With PBEsol, we obtain for FrCrSe2 (R3m) a volume of 26 A^3/atom.